r²SCAN+rVV10 with HSE06 band edges predicts that Im-3m K(100) on Pmc21 InGaN2(010) [wurtzite (10-10)] (remark: this method failed a lab check: a barrier's change between two metals on one substrate) has an n-type Schottky barrier of 0.139 eV and a p-type Schottky barrier of 1.45 eV.